Compound, Symmetry, Case, Theory, Remark, Result
monoclinic ZrO2, P21/c, interstitial Mo, r2SCAN, -, "net atomic charge of Mo from Bader analysis, defect charge state +6 2.69 e; net atomic charge of Mo from Bader analysis, defect charge state +5 2.44 e; net atomic charge of Mo from Bader analysis, defect charge state +3 1.87 e; net atomic charge of Mo from Bader analysis, defect charge state +1 1.20 e; net atomic charge of Mo from Bader analysis, defect charge state 0 0.90 e"
CuAu-ordered Ga₀.₅Al₀.₅As, "P4̄m2, tetragonal", "Mo-for-Ga substitution, atomically ordered alloy", r2SCAN, this charge state isn't settled, "net atomic charge of Mo from Bader analysis, defect charge state 0 0.83 e; net atomic charge of Mo from Bader analysis, defect charge state -1 0.70 e"
ferroelectric LiTaO3, R3c, interstitial Mo, r2SCAN, the guest may have taken a host atom's site, "net atomic charge of Mo from Bader analysis, defect charge state +6 2.90 e; net atomic charge of Mo from Bader analysis, defect charge state +5 2.63 e; net atomic charge of Mo from Bader analysis, defect charge state +4 2.31 e; net atomic charge of Mo from Bader analysis, defect charge state +3 1.95 e; net atomic charge of Mo from Bader analysis, defect charge state +2 1.71 e"
A-La₂O₃, -, interstitial Mo atom, r2SCAN, -, "net atomic charge of Mo from Bader analysis, defect charge state +6 2.85 e; net atomic charge of Mo from Bader analysis, defect charge state +4 2.17 e; net atomic charge of Mo from Bader analysis, defect charge state +3 1.83 e; net atomic charge of Mo from Bader analysis, defect charge state +2 1.47 e; net atomic charge of Mo from Bader analysis, defect charge state +1 1.10 e; net atomic charge of Mo from Bader analysis, defect charge state 0 0.80 e"
bixbyite Dy₂O₃, -, interstitial Mo atom, r2SCAN, -, "net atomic charge of Mo from Bader analysis, defect charge state 0 0.52 e"
beta-Ga2O3, C2/m, interstitial Mo, r2SCAN, -, "net atomic charge of Mo from Bader analysis, defect charge state +6 2.87 e; net atomic charge of Mo from Bader analysis, defect charge state +5 2.68 e; net atomic charge of Mo from Bader analysis, defect charge state +4 2.33 e; net atomic charge of Mo from Bader analysis, defect charge state +3 1.89 e; net atomic charge of Mo from Bader analysis, defect charge state +2 1.70 e"
ordered In₀.₇₅Al₀.₂₅As, "P4̄3m, cubic", "interstitial Mo atom, atomically ordered alloy", r²SCAN+rVV10, -, "net atomic charge of Mo from Bader analysis, defect charge state +3 0.85 e; net atomic charge of Mo from Bader analysis, defect charge state +2 0.53 e"
hafnon (HfSiO₄), -, Mo-for-Hf substitution, r2SCAN, -, "net atomic charge of Mo from Bader analysis, defect charge state +2 2.91 e; net atomic charge of Mo from Bader analysis, defect charge state +1 2.69 e; net atomic charge of Mo from Bader analysis, defect charge state 0 2.41 e; net atomic charge of Mo from Bader analysis, defect charge state -1 2.02 e; net atomic charge of Mo from Bader analysis, defect charge state -4 0.95 e"
GaSb, -, Mo-for-Ga substitution, r²SCAN+rVV10, this charge state isn't settled, "net atomic charge of Mo from Bader analysis, defect charge state -1 0.39 e"